Computed values

ScAl$_{7}$N$_{8}$ in Cm, strontium at the scandium position (Sr$_\text{Sc}$), chemically ordered alloy | DD-RSH-CAM (remark: this method missed its lab check on levels) | zero phonon line (electron capture at charge 0): 3.74 eV | relaxation energy (electron capture at charge 0): 0.93 eV | mean phonon energy (electron capture at charge 0): 73 meV | lower bound on the Huang Rhys factor (electron capture at charge 0): 12.7 | classical barrier to nonradiative capture (electron capture at charge 0): 2.13 eV | emission peak if radiative (electron capture at charge 0): 2.81 eV
SiMe3(NMe2) adsorbed on AlN(10-10), with one OH on each top Al and one H on each top N, molecular adsorption, coverage 1.08 nm⁻² | r2SCAN+rVV10 (remark: the surface is metastable, as it has a lower form) | deformation energy of the surface: 0.13 eV | deformation energy of the adsorbate: 0.03 eV | interaction energy of the deformed adsorbate and surface: -0.90 eV | nonlocal dispersion term of the adsorption energy: -0.41 eV
initially bare rutile GeO2(110), after replacing 0.9 O per nm² by S, 1.07 nm² cell | r2SCAN+rVV10 (remark: from a provisional projection; sensitive to the slab's thickness) | mean ICOHP of the intact back bonds to O before the modification (surface Ge bonded to 1 S of the added atoms): -5.20 eV | mean ICOHP of the intact back bonds to O after the modification (surface Ge bonded to 1 S of the added atoms): -5.10 eV
interstitial O in amorphous In-Zn oxide (In:Zn = 1:3), mean over sites | DD-PBE0 + transition-state theory with r2SCAN prefactors (remark: a learned potential made the glass; not checked against measurements; it may sooner change its charge at most sites; a lower hop is often missed) | log10 of the lowest-barrier hop's rate per second (charge 0, the O-O bond passes to another pair of O, at 100 °C): -6.5 | log10 of the lowest-barrier hop's rate per second (charge 0, the O-O bond passes to another pair of O, at 250 °C): -0.9 | log10 of the lowest-barrier hop's rate per second (charge 0, the O-O bond passes to another pair of O, at 400 °C): 2.3
α-cristobalite SiO2(101) with 4.9 single silanols per nm², band of the twist of CH2 bonded to C and N (mixed with the wag of CH2 bonded to two C; the higher in wavenumber of 2 such; one mode per cell) at the reacting site after the step O-H* + SiMe3(NC4H8) → O-SiMe2(NC4H8)* + CH4, 1.6 nm² cell | r2SCAN+rVV10 (remark: the product may have lower forms) | share of the named motion in the band: 57 %
otherwise H-saturated Si(110) surface, band of the antisymmetric deformation of CH3 bonded to Si (2 modes per cell) at the reacting site after the step SiH3CH3(g) → SiH2CH3* + H* (at two bonded surface atoms (bare Si and bare Si)), 1.3 nm² supercell | GGA-PBEsol (remark: not checked against measurements; the product may have lower forms) | infrared intensity (per cell, field normal to the surface): 1.3 km/mol
Al(CH$_{3}$)$_{3}$ adsorbed on Al-terminated γ-TiAl(110) precovered with 19.0 Ti per nm², 1.37 nm² surface supercell | rev-vdW-DF2 (remark: the surface itself rearranges; the layer rearranges into a lower form than its reference) | shortest bond from adsorbate Al to surface Ti: 2.72 Å | shortest bond from adsorbate C to surface Ti: 2.23 Å | shortest bond from adsorbate H to surface Ti: 2.12 Å | longest Al-C bond length within the adsorbate: 2.14 Å
a-InGaZnO (In:Ga:Zn = 2:1:3), O atom (bonded to 3 In and 1 Zn; to 3 In without the defect; 3.67 Å from the defect) at interstitial H (charge +1; as a hydroxyl; nearest metals Zn at 2.5 Å, Zn at 2.5 Å, Zn at 2.6 Å, In at 2.7 Å and In at 3.2 Å) | LAK on r2SCAN geometries (remark: such values missed their lab check; a learned potential made the glass; includes a lasting rearrangement of the glass) | quadrupole coupling C_Q of ¹⁷O: 1.08 MHz
transition state in the aqueous oxidation of the Ge-Ge bond of GeH3-GeH3 (a cluster model of germanium) by peracetic acid with HF, 3 further explicit waters, etchant at 1 mol/L, its parts already together, one-step oxidation; at this point: 2 Ge-O bonds form, Ge-Ge breaks, O-O breaks and H transfer | ωB97M-V/SMD//B3LYP-D4 (remark: probably too high, as this functional overestimates saddles with a long O-O bond) | Ge-Ge Wiberg bond order (bond to the leaving group): 0.70 | intrinsic atomic orbital charge on the central Ge: 0.39 e | intrinsic atomic orbital charge on the leaving Ge: 0.36 e | Ge-O Wiberg bond order (forming bond): 0.24
hydroxylated α-Al$_{2}$O$_{3}$(0001) surface with 15.3 bridging OH groups per nm², band of the bend of OH bonded to two Al (mixed with the rock of CH3 bonded to Al; the 4th highest in wavenumber of 4 such; one mode per cell) at the reacting site after the step O-SiMe3* + AlMe3 → O-AlMe2* + SiMe4 (earlier: SiMe3(NMe2) binds at O-H and loses NMe2 as HNMe2), 1.4 nm² supercell | GGA-PBEsol (remark: such values missed their lab check in r2SCAN+rVV10; the product may have lower forms; less sure, as it couples to atoms that were held) | harmonic wavenumber: 648 cm-1
initially bare Al(100), then modified (added Cl: 3.1 per nm²), recoil ejection of AlCl from the surface, kick along the outward normal to the group fragment of 1 Al and 1 Cl as a whole with ligands that it shared with its neighbours, which has 6 Al-Al and 1 Cl-Al bonds to the surface and whose Al lies 3.98 Å below the highest atom, 1.27 nm² cell at 0 K, one trajectory after a recoil of 4.351 eV | r2SCAN molecular dynamics | kinetic energy of the fragment of 1 Al and 1 Cl along the normal (at 159.24 fs): 0.47 eV | kinetic energy of the fragment of 1 Al and 1 Cl along the normal (at 202.1 fs): 0.35 eV | kinetic energy of the fragment of 1 Al and 1 Cl along the normal (at 252.74 fs): 0.30 eV | kinetic energy of the fragment of 1 Al and 1 Cl along the normal (at 307.28 fs): 0.30 eV | kinetic energy of the fragment of 1 Al and 1 Cl along the normal (at 357.93 fs): 0.29 eV
rutile SnO$_{2}$ in P4$_{2}$/mnm, defect pair of gallium at the tin position and niobium at the tin position (Ga$_\text{Sn}$–Nb$_\text{Sn}$), most stable geometry for each charge state | HSE (remark: not checked against measurements) | relaxation volume (charge 0): -6.5 Å³ | slope of the formation energy with tensile biaxial strain in the (001) plane (charge 0): 72 meV/% | slope of the formation energy with tensile strain under uniaxial stress along [100] (charge 0): 15 meV/%
AuAl2 in Fm-3m, free-standing 3.12 nm thick (111) film, 27 atomic layers, both faces Al-terminated and cut 0.87 Å above the next Au layer, 300 K, current along [10-1] | r²SCAN (remark: not checked against measurements) | ballistic conductance per width (Fermi level shifted by -0.2 eV): 23.6 G₀/nm | ballistic conductance per width (Fermi level shifted by -0.1 eV): 22.1 G₀/nm | ballistic conductance per width (Fermi level shifted by +0.1 eV): 23.2 G₀/nm | ballistic conductance per width (Fermi level shifted by +0.2 eV): 21.4 G₀/nm
gas-phase oxygen transfer MoCp(CO)(NO) + N2O → MoOCp(CO)(NO) + N2 | PW6B95-D3(BJ)//ωB97X-D3(BJ) (ωB97X-V for some structures) (remark: the same calculation in ωB97M-V missed its lab check on transition metals' reaction enthalpies) | reaction enthalpy at 298 K: -266.3 kJ/mol
a Si dangling bond (backed by three N) with added NH2 near the interface of Si3N4 on the polar faces of GaN, 5.1 Å into the amorphous Si3N4 from interface 2, the N face, (000-1), of GaN against Si3N4 | HISS (remark: one site in one model; shallow levels aren't counted; a lower structure may be missing) | stable charge across the gap of GaN: 0.00 e
reaction Rh(acac)(cod)* → Rh(CH3C(O)CHC(CH2)O)(cod)* + H* on Rh(211) precovered with 7.9 NH per nm², 1.78 nm² cell, acac: acetylacetonate, cod: 1,5-cyclooctadiene | rev-vdW-DF2 (remark: this method missed its lab check on clean surfaces' barriers; the clean surface was searched harder than the layer; it binds differently on the clean surface) | energy of the transition state less that on the clean surface, both relative to the gas: 2.94 eV
amorphous Ga$_{2}$O$_{3}$, Ga atom (bonded to 4 O at 1.83 to 1.85 Å), sample 8, generated by quenching, no defect introduced | LAK on r2SCAN geometries (remark: such values missed their lab check; a learned potential made the glass) | quadrupole coupling C_Q of ⁷¹Ga: 14.7 MHz
a-InGaO (In:Ga = 3:1), O atom (bonded to 2 In and 2 Ga; to 1 In and 2 Ga without the defect; 3.97 Å from the defect) at an O vacancy with one H 3.7 Å away (charge -1; as H on metal; the missing O was bonded to 2 In and 1 Ga; the metals nearest to the vacant site are In at 2.0 Å, In at 2.0 Å, In at 3.4 Å, In at 3.4 Å and In at 3.5 Å) | LAK on r2SCAN geometries (remark: such values missed their lab check; a learned potential made the glass; metals trap two of the electrons, and in HSE06 such forms are almost never as stable as charge +1) | quadrupole coupling C_Q of ¹⁷O: 2.28 MHz
RhSi in Pnma, interstitial carbon (C$_\text{i}$), another low-energy site, C coordinated by 3 Si and 2 Rh, 1.43 Å from the closest ideal Rh lattice site | r²SCAN (remark: not checked against measurements) | relative energy (above r2SCAN's most stable site, which has C next to 3 Si and 2 Rh, host Si displaced off the lattice sites; without zero-point energy): 0.04 eV
H interstitial near Si$_{3}$N$_{4}$ on both polar faces of Al$_{0.25}$Ga$_{0.75}$N, a-Si$_{3}$N$_{4}$ on N-face Al$_{0.25}$Ga$_{0.75}$N(000-1), interface 2, 0.1 Å into the Si$_{3}$N$_{4}$, q = +1: bonded to 1 N, q = -1: bonded to 1 Si | HSE (remark: one site in one model; the H stays a proton, with its electrons on the stack's own atoms; this method missed its lab check) | isotropic Si-29 hyperfine coupling of the atom with the most spin (charge state 0): -526.7 MHz
fluorine-terminated m-HfO$_{2}$(-111) with a F surface density of 18.3 nm⁻², reaction Hf(SCH3)2* + F* + CH3SH(g) → Hf(SCH3)3* + HF(g) at a top Hf atom (originally bonded to 6 F; already out on the surface, 6.3 Å from its lattice site), 1.31 nm² cell of a rebuilt version of the surface | ωB97M-V//r2SCAN+rVV10 (remark: not checked against measurements; includes a rearrangement of the surface; the surface has many rebuilt forms, and lower ones may exist; the surface is metastable, as it has a lower form) | reaction energy of the ligand's uptake: 0.83 eV
monoclinic ZrO$_{2}$, defect pair of fluorine at the oxygen position and lanthanum at the zirconium position (F$_\text{O}$–La$_\text{Zr}$), charge +1, spin 1/2, on the O site with 3 Zr at a mean 2.09 Å, about C1 symmetry, nucleus: Zr with 7 O at 2.03 to 2.47 Å, 2.06 Å from the atom with the most spin | HSE (remark: a lower, rearranged state exists; the isotropic part lacks core polarization) | axial ⁹¹Zr hyperfine coupling b (A∥ = a + 2b): 0.86 MHz
AlSb in F-43m, manganese at the aluminum position (Mn$_\text{Al}$), q = -1, 5 unpaired spins | r²SCAN | displacement of Mn from the lattice site: 0.00 Å
a-InGaZnO (In:Ga:Zn = 2:3:1), In atom (bonded to 5 O; 3.34 Å from the defect) at an O vacancy (charge +2; the missing O was bonded to 4 In; nearest metals In at 2.2 Å, In at 2.4 Å, In at 2.6 Å, Ga at 2.7 Å and In at 2.8 Å) | LAK on r2SCAN geometries (remark: such values missed their lab check, which had only other elements; a learned potential made the glass) | quadrupole coupling C_Q of ¹¹⁵In: 198 MHz
Si$_{3}$N$_{4}$ capped with SiO$_{2}$, O atom (bonded to 3 Si at 1.74 to 1.96 Å; 4.2 Å from the defect's centre; 1.8 Å into the amorphous SiO2 from the interface) at an O vacancy (charge +2; 5.1 Å into the amorphous SiO2 from the interface) in a stack | PBEsol ΔSCF on HSE06 geometries (remark: atoms' shifts narrowly missed their lab check; one small model of the interface; a final state kept from drawing electrons into an empty level) | core-level O 1s binding-energy shift (relative to the mean line inside the amorphous SiO2 without the defect): 2.61 eV | initial-state part of the O 1s shift (relative to the mean line inside the amorphous SiO2 without the defect): 3.22 eV | final-state (screening) part of the O 1s shift (relative to the mean line inside the amorphous SiO2 without the defect): -0.61 eV
gas-phase dissociative electron attachment e⁻ + MnCp(CO)2(NH3) → Mn(CO)2(NH3) + Cp⁻ | ωB97M-V//ωB97X-D3(BJ) (remark: not checked against measurements; the double hybrid and the other functionals disagree; spin-contaminated) | thermochemical threshold energy at 0 K: 2.10 eV
gaseous SiH3CH2SiH2Me, name: 1,3-disilabutane | binary-encounter-Bethe (BEB) theory on G0W0 levels//ωB97X-D3(BJ) (remark: not checked against measurements) | electron energy at the peak of the ionization cross section: 64 eV
TiAlN$_{2}$ in I4$_{1}$/amd, one Br atom captured by the Ti monovacancy | r2SCAN+rVV10 on rescaled r2SCAN geometries (remark: not checked against measurements; the small cell strains the interstitial, raising its energy; the lone vacancy reconstructs, with one Al atom moved from its own site to a site of Ti) | log10 of the vacancies per host atom needed to trap half of the Br (100 °C): -31.6 | log10 of the vacancies per host atom needed to trap half of the Br (400 °C): -17.4 | log10 of the vacancies per host atom needed to trap half of the Br (800 °C): -10.8
elementary step (CH$_{3}$)$_{3}$CNH$_{2}$* → CH$_{3}$C(CH$_{2}$)(CH$_{3}$)NH$_{2}$* + H* on Cl-covered Ru(0001) with 5.9 preadsorbed Cl atoms per nm², 1.02 nm² surface supercell | harmonic transition-state theory on rev-vdW-DF2 (remark: this method missed its lab check on clean surfaces' barriers; any barrier to entering the layer is left out; may be too fast, as any rise to the separated fragments isn't counted) | log10 of the reaction probability per collision from the gas (300 °C, if the layer doesn't block it): -1.9
fluorinated monoclinic HfO$_{2}$(-111) with a surface F density of 18.3 × 10¹⁴ cm⁻², surface Hf atom (bonded to 4 F and 4 O; 2.2 Å below the adsorbate-free surface's top heavy atom; one of 2 alike) beside intact adsorbed acetone, at a coverage of 0.76/nm² | r2SCAN on r2SCAN+rVV10 geometries (remark: the surface is metastable, as it has a lower form; a bond of the surface opens) | Bader charge of Hf (ground state): 2.73 e | Bader charge of Hf (with the core hole, counting its charge): 2.92 e | range of the initial-state Hf 4f7/2 shifts over the like atoms (highest less lowest): 0.07 eV
normal Ge-Ge bond with added hydrogen near the Ge(001)/GeO$_{2}$ interface in model 2, in the germanium, 0.0 Å away from interface 1 | HISS (remark: one site in one model; one charge is only metastable; the passivant doesn't stay bonded at the defect; the same calculation in HSE06 missed its lab check) | transition level above valence band of Ge (+1/0): 1.92 eV | transition level above valence band of Ge (+1/-1): 1.14 eV
Mg$_{3}$CdTe$_{4}$ in P-43m, bismuth at the tellurium position (Bi$_\text{Te}$), chemically ordered alloy | DD-RSH-CAM (remark: this method missed its lab check) | highest stable charge: 3 e | lowest stable charge: -1 e